Calculated properties

At the r2SCAN meta-GGA level, a (1 0 3)-oriented surface of AuHf2 (I4/mmm) shows a work function of 4.12 eV.
According to r2SCAN meta-GGA, a (10-11)-oriented surface of Zn2CaF6 (P-31m) has a surface energy of 0.56 J/m².